First-principles data

C48H20Cl4 [P-1] by rVV10 => hole mass (harmonic mean over directions) 4.461 m_e